r2SCAN molecular dynamics predicts that the recoil ejection of H2O from the surface of GaN(0001) terminated by OH on 75 % and H₂O on 25 % of the top-layer Ga atoms (single trajectory, recoil energy 2.574 eV, whole H₂O group kicked along the outward surface normal, 1 O–Ga bond to the surface, group's O atom 0.52 Å below the topmost atom, 1.05 nm² cell, 0 K) (remark: may be off, as the trajectory didn't conserve energy well) has a largest substrate-atom displacement u_max at the instant the emitted H₂O gets clear of 0.33 angstrom.